When an O atom (bonded to 4 In; 3.01 Å from the defect) (the higher in shift of 2 such) at an O vacancy with one H 2.9 Å away (charge -1; as H on metal; the missing O was bonded to 3 In and 1 Zn; the metals nearest to the vacant site are In at 1.9 Å, In at 2.1 Å, Zn at 2.2 Å, In at 2.2 Å and In at 3.6 Å) in amorphous InGaZnO_x (In/Ga/Zn molar ratio 4/1/1) is calculated with r2SCAN meta-GGA (remark: not checked against measurements; a learned potential made the glass; it may ionize in a larger cell; metals trap two of the electrons, and in HSE06 such forms are almost never as stable as charge +1; without the cell's charged background, about 0.2 eV higher per unit of positive charge; with the core hole its sign may differ), the initial-state O 1s binding energy relative to the average for oxygen in the defect-free film is 0.16 eV and the initial-state oxygen 1s core-electron binding energy minus that of the same atom without the defect is 0.10 eV.